Simulation summary

Lu6WO12 (space group R-3), element: O by PBEsol (remark: with PBEsol standing in) → mean ¹⁷O chemical shielding σ_iso -105 ppm